CaInSe2 in Fd-3m
functional: r²SCAN+rVV10, from the Fermi surface
average unscreened plasma frequency: 2.01 eV

Cr2SnO4 in R-3m, No. 166
functional: r²SCAN+U
volumetric mass density: 4.54 g/cm3
energy relative to the most stable decomposition products: 185 meV per atom

NaLi2PO4 in Pmn21, No. 31
functional: r2SCAN meta-GGA
high-frequency dielectric constant: 2.38
lowest optical phonon frequency at Γ: 128 1/cm
maximum phonon frequency ω_max at Γ (with NAC): 1130 1/cm
mean infrared-active phonon frequency: 273 1/cm

GeI2 in R-3m, No. 166
functional: rev-vdW-DF2
magnetic moment: 0.00 Bohr magnetons per atom

ZnAu2O4 in C2/m, No. 12, temperature: 300
functional: Boltzmann equation in r²SCAN
direction-averaged lattice contribution to the thermal conductivity at 300 K from Boltzmann transport theory at the r2SCAN level: 10.98 W/(m K)
lattice contribution to the thermal conductivity along the least conducting axis at 300 K, calculated by solving the BTE with the r²SCAN functional: 8.73 W/(m K)
max/min LTC anisotropy at 300 K (DFT-r2SCAN + BTE): 1.48
average phonon linewidth-to-frequency ratio at 300 K from the Boltzmann transport equation with r2SCAN: 2.00 %
coherence fraction κ_C/(κ_P + κ_C) at 300 K from r2SCAN BTE calculations: 3.00 %

Ag2ZnSiO4 in Pc, No. 7
functional: r2SCAN meta-GGA
magnetic moment: 0.00 Bohr magnetons per atom

BeZnGe2As4 in I-42m, No. 121
functional: HSE06 hybrid DFT
calculated band gap: 0.46 eV

ScWO4 in Cmmm
functional: r²SCAN+U
Λ_50 (r2SCAN+U phonon BTE, 300 K): 37.3 nm
four-phonon contribution to the total scattering rate of heat-carrying phonons at 300 K (BTE, r2SCAN+U): 5.2 %
enhancement of lattice thermal conductivity by isotopic purification at 300 K (r2SCAN+U): 0.5 %

PtTe in P63/mmc
functional: r²SCAN+rVV10, for the best-conducting or the mean polarisation
remark: above a zero of ε1 at 3.08 eV that is too damped to count
lowest plasmon energy (best-conducting or mean polarization): 12.80 eV

La4Si3 in I-43d
functional: HSE06 hybrid DFT
E_f: -0.77 eV/atom

ZrTiN2 in R-3m, No. 166
functional: r²SCAN+rVV10
magnetic moment: 0.00 Bohr magnetons per atom

HgCd2BeTe4 in Pmm2, No. 25
functional: r²SCAN+rVV10
rigidity modulus: 17 GPa
elastic modulus (E): 46 GPa

K2ZnSnTe4 in I-42m, No. 121, temperature: 300
functional: HSE06 hybrid DFT
HSE06 κ_ph(300 K) along the crystallographic c axis from the Peierls–Boltzmann equation: 1.95 W/(m K)

LiYS2 (10-14) surface in R-3m, No. 166
functional: r2SCAN meta-GGA
surface energy σ: 0.52 J/m^2

V2FeB2 in P4/mbm, No. 127
functional: r2SCAN meta-GGA
E_f: -0.68 eV/atom

Li6RhH8 in Fm-3m
functional: DFT (PBEsol)
K_0: 38 GPa